trigonal TiSnS4 (P-3m1) ((0001)-plane biaxial strain: +1.6%) was studied in AM05, where its theoretical smallest direct gap equals 0.348 eV.
Within PBEsol, CsPbBr3 (Pm-3m) (on the lattice of CsPbI3) is found to have a theoretical smallest direct gap of 2.015 eV.
Within PBE, tetragonal Sr3Ti2ZrO9 (P4/mmm) (at 4 GPa) is found to have a theoretical smallest direct gap of 2.106 eV.
trigonal ordered MoSe0.5Te1.5 (P3m1) (biaxially strained by +2.4% in the (0001) plane, cell otherwise fixed) was studied in GLLB-SC, where its theoretical smallest direct gap equals 0.765 eV.
Within HSE06@PBE, monoclinic ordered Ge0.5Si2.5N4 (Pm) (ε_[010] = +2%, uniaxial) is found to have a theoretical smallest direct gap of 5.442 eV.
Within r2SCAN, B-type Sc2O3 (C2/m) is found to have a theoretical smallest direct gap of 4.346 eV. In experiments on Sc2O3 (cubic, Ia-3), the band gap is 6.0 eV.
rhombohedral GaLuO3 (R32) was studied in r2SCAN, where its theoretical smallest direct gap equals 3.411 eV.
Within HSE06, rhombohedral BiScO3 (R3c) (lattice fixed to that of BiFeO3) is found to have a theoretical smallest direct gap of 4.172 eV.
Within r2SCAN, monoclinic NaBO2 (P2_1/c) is found to have a theoretical smallest direct gap of 4.861 eV.
orthorhombic Pb3WO5BrCl (Cmcm) (biaxially strained by -3% in the (010) plane, cell otherwise fixed) was studied in r2SCAN, where its theoretical smallest direct gap equals 2.909 eV.
An isolated sheet of ordered GeS0.5Se1.5 (lattice fixed to that of Sn2SSe3) was studied in PBE+SOC, where its theoretical smallest direct gap equals 0.451 eV.
rutile TiO2 was studied in PBEsol, where its theoretical smallest direct gap equals 1.716 eV. As measured, it has a smallest direct gap of 3.2 eV (rutile).